Relaxed structures from a DFT study of the reaction SiH3Cl* → SiH2Cl* + H* on Si-terminated tetragonal MoSi2(112) precovered with 16.9 F per nm²

They can include metastable forms and reference structures, such as a clean host or a free molecule. Learned potentials proposed many of the starting structures, and made any amorphous part.

A slab (F21Mo24Si60), relaxed in rev-vdW-DF2 with the first 48 atoms held:
105
Lattice="12.8556 0 0 -3.222 9.6417 0 0 0 25" pbc="T T F"
Si 3.178 3.18 6
Si 9.606 3.18 6
Si -0.039 6.394 6
Si 6.389 6.394 6
Si 3.172 9.608 6
Si 9.6 9.608 6
Si 5.609 2.397 6.673
Si 12.036 2.397 6.673
Si 2.392 5.611 6.673
Si 8.82 5.611 6.673
Si -0.825 8.825 6.673
Si 5.603 8.825 6.673
Mo 1.581 1.583 7.321
Mo 8.009 1.583 7.321
Mo 4.793 4.797 7.321
Mo 11.22 4.797 7.321
Mo 1.576 8.011 7.321
Mo 8.004 8.011 7.321
Si 3.982 0.769 7.968
Si 10.41 0.769 7.968
Si 0.765 3.983 7.968
Si 7.193 3.983 7.968
Si 3.977 7.197 7.968
Si 10.404 7.197 7.968
Si 3.196 3.199 8.641
Si 9.624 3.199 8.641
Si -0.02 6.413 8.641
Si 6.407 6.413 8.641
Si 3.191 9.627 8.641
Si 9.619 9.627 8.641
Mo 5.597 2.385 9.289
Mo 12.024 2.385 9.289
Mo 2.38 5.599 9.289
Mo 8.808 5.599 9.289
Mo -0.836 8.813 9.289
Mo 5.591 8.813 9.289
Si 1.57 1.571 9.937
Si 7.997 1.571 9.937
Si 4.781 4.785 9.937
Si 11.209 4.785 9.937
Si 1.564 7.999 9.937
Si 7.992 7.999 9.937
Si 4 0.787 10.609
Si 10.428 0.787 10.609
Si 0.784 4.001 10.609
Si 7.212 4.001 10.609
Si 3.995 7.215 10.609
Si 10.423 7.215 10.609
Mo 3.18 3.182 11.24
Mo 9.6 3.177 11.249
Mo -0.044 6.403 11.232
Mo 6.376 6.376 11.238
Mo 3.17 9.602 11.224
Mo 9.6 9.606 11.255
Si 2.322 5.622 11.897
Si 5.608 2.308 11.983
Si 12.019 2.36 12.008
Si 8.761 5.551 12.013
Si -0.868 8.791 12.001
Si 5.549 8.763 12.014
Si 8.016 1.573 12.442
Si 11.223 4.806 12.445
Si 1.582 8.042 12.447
Si 7.981 7.997 12.429
Si 1.62 1.629 12.511
Si 4.762 4.748 12.488
Mo 0.796 4.05 13.125
Mo 4.018 0.781 13.202
Mo 10.465 0.82 13.221
Mo 7.191 4.011 13.249
Mo 3.96 7.193 13.241
Mo 10.431 7.237 13.212
Si 3.167 3.14 13.784
Si 9.082 9.049 14.226
Si 9.127 2.624 14.269
Si -0.462 5.867 14.253
Si 2.628 5.397 14.507
Si 5.695 5.715 14.46
Si 2.591 8.848 14.485
F 2.85 0.084 15.047
Si 11.876 1.828 15.047
F -0.107 3.234 15.032
Si -1.145 8.265 15.043
F 6.161 9.519 15.006
Si 5.272 1.744 15.064
F 6.225 3.085 15.08
F 10.025 4.077 15.144
Si 8.521 4.996 15.069
F 9.376 6.399 15.056
F 0.362 7.377 15.103
Si 5.242 8.148 15.09
F 6.723 0.752 15.221
F 0.483 0.959 15.216
F 6.674 7.138 15.311
F 8.658 2.21 15.769
F -0.884 5.481 15.778
F 8.637 8.714 15.757
F 5.238 5.212 15.931
F 2.158 8.584 16.02
F 2.377 5.409 16.096
F 11.344 1.843 16.541
F 4.717 1.757 16.55
F 8.081 4.941 16.59
F -1.576 8.178 16.564
F 4.811 8.215 16.616
